At the rev-vdW-DF2 level, SiH3SiH2/δ-Ni2Si(100) (Ni-terminated, axes b < a < c) (remark: a bond is so stretched that an adsorbate may be little more than its pieces) shows a shortest bond from adsorbate Si to surface Ni of 2.21 Å, a shortest bond from adsorbate Si to surface Si of 2.92 Å, a shortest bond from adsorbate H to surface Ni of 1.59 Å and a longest Si-H bond length within the adsorbate of 1.70 Å.
At the HSE06 on r2SCAN geometries level, an O atom (bonded to 2 Ga and 1 Zn at 1.79 to 2.24 Å) in a-InGaZnO (In:Ga:Zn = 1:3:2) (pristine structure from quench run 3) (remark: such values missed their lab check; a learned potential made the glass; the sign means little, as η is near 1) shows a quadrupole coupling C_Q of ¹⁷O of -5.79 MHz.
According to optB86b-vdW, monolayer α-In2Se3 (tetrahedral side up) sliding over monolayer α-In2Se3 (tetrahedral side down) from the AbBcA BaCcB to the AbBcA CbAaC configuration (biaxial strain ε = +1%, site order: bottom to top, uppercase = anion) (remark: the same calculation in r2SCAN+rVV10 missed its lab check; sensitive to the choice of valence shells) has a width of a shear domain wall (Frenkel-Kontorova model) of 3.09 nm.
According to transition-state theory on ωB97M-V//r2SCAN+rVV10, the reaction O-H* + SiMe2(nBu)(NMe2) → O-SiMe2(nBu)* + HNMe2 (SiMe2(nBu)(NMe2) = butyl(dimethylamino)dimethylsilane) on amorphous SiO2 with 4.1 OH/nm² (A = 1.45 nm², P = 10 Pa) (remark: r2SCAN+rVV10 missed its lab check on sticking probabilities; one patch of a glass that a learned potential made; the slab has a lower form; with estimated vibrations) has a log10 of the net rate per site in s⁻¹, ignoring competing reactions (150 °C) of 2.6, a log10 of the net rate per site in s⁻¹, ignoring competing reactions (250 °C) of 1.4, a log10 of the net rate per site in s⁻¹, ignoring competing reactions (350 °C) of 0.6 and a log10 of the net rate per site in s⁻¹, ignoring competing reactions (450 °C) of 0.0.
According to LDA, layered hexagonal (held flat) AlN with Mg on 25% of the cation sites and Ta on 12.5% of the cation sites (clamped to the wurtzite phase's (0001) plane at +3% biaxial strain, one quasi-random Al30Mg12Ta6N48 cell) (remark: not checked against measurements) has a lattice constant a of 3.297 Å and a lattice constant c of 4.284 Å.
According to DD-PBE0 on HSE06 geometries, a S_O center in monoclinic InGaZnO4 [P2/m, no. 10] (Ga and Zn ordered in rows, charge +3, spin 1/2, on the O site with 3 In and 1 Zn at a mean 2.12 Å, about C1 symmetry, nucleus: S with 1 O at 1.63 Å, 1 Zn at 2.37 Å and 1 In at 2.49 Å, part of the defect and with the most spin) (remark: this charge is never the stable one; the isotropic part lacks core polarization) has an isotropic ³³S hyperfine coupling a of 76.1 MHz and an axial ³³S hyperfine coupling b (A∥ = a + 2b) of 54.9 MHz.
According to PBEsol, wurtzite Al0.75Sc0.25N with La on 12.5% of the cation sites (stress-free, one quasi-random Al30Sc12La6N48 cell, uniform polarization reversal through the layered hexagonal structure) (remark: not checked against measurements) has a switching barrier of 128.4 meV per formula unit, an energy of the reversed state relative to the start, with the dopants left in place of 15.4 meV per formula unit and a spontaneous polarization (half the charge switched along c) of 105.4 μC/cm².
According to transition-state theory on RPBE with PBEsol's prefactor, one adsorbed Cu atom on a (111)-oriented Rh substrate compressed by 3% along both in-plane directions (remark: not checked against measurements; only a scale, as the barrier is under 3 kT) has a rate per path of hopping in the easiest direction (100 °C) of 1.1e+11 s⁻¹, a rate per path of hopping in the easiest direction (250 °C) of 2.6e+11 s⁻¹ and a rate per path of hopping in the easiest direction (400 °C) of 4e+11 s⁻¹.
According to r2SCAN, Ge-substituted Pca2₁ ZrO2, 6.25% of cation sites ((001) film, -1% biaxial strain, Zr30Ge2O64 SQS cell, single domain, axis 1 = long axis, axis 3 ∥ P (fluorite reference)) (remark: not checked against measurements) has an elastic constant C44 of 81 GPa, an elastic constant C55 of 66 GPa and an elastic constant C66 of 109 GPa.
According to rev-vdW-DF2, the reaction SiBrCH3* → CH3* + SiBr* on Si-terminated TaSi2(10-12) (remark: not checked against measurements) has a reaction energy (each species adsorbed separately) of -0.37 eV.
According to r2SCAN (VASP), Au_Al at the (111) CTB in cubic Al [Fm-3m, no. 225] has a relaxation volume (far from the fault) of 0.4 Å³.
At the r2SCAN+rVV10 level, the reaction Si-OH + H2O → Si-OH + H2O of one molecule with one Si-OH bond in a-SiO2 with OH:Si = 1:6 (Si36O75H6 cell) (at one 1.62 Å bond picked for a low transition state, with the attacked Si bonded to 4 O, and the leaving O to 1 H and 1 Si at an angle of 114° to the bond, with the molecule beside it, before it reacts) (remark: the glass is a bond-switching model) shows a distance from the attacked Si to the leaving O of 1.63 Å, a distance from the attacked Si to the molecule's O of 3.67 Å, a distance from the molecule's O to the transferred H of 0.97 Å and a distance from the leaving O to the transferred H of 3.31 Å.
According to CCSD(T)//ωB97X-D3(BJ), the gas-phase ion-pair formation e⁻ + SiCpMe2 → SiMe2⁺ + Cp⁻ + e⁻ (remark: not checked against measurements) has a thermochemical threshold energy at 0 K of 8.06 eV.
At the r2SCAN level, the recoil ejection of H from the surface of clean W(110) + 4.7 H/nm² (H recoil perpendicular to and away from the surface, outermost site, 3 H–W surface bonds, cell area 0.85 nm², 0 K) (remark: this method missed its lab check on differences between elements' cohesive energies) shows a frozen-atom removal energy (to take neutral H far away with every atom frozen) of 3.17 eV.
At the DD-RSH-CAM level, a H_i center in LiNbO3-type LiTaO3 (remark: a lower state may be missing; this method missed its lab check) shows a transition level above valence band (+1/-1) of 5.56 eV and a transition level below conduction band (+1/-1) of 1.06 eV.
At the ωB97M-V//ωB97X-D3(BJ) level, the gas-phase dissociation AlCpH2⁻ (rearranged) → AlCpH + H⁻ (remark: not checked against measurements; the ion is at best metastable) shows a dissociation energy at 0 K of 2.63 eV.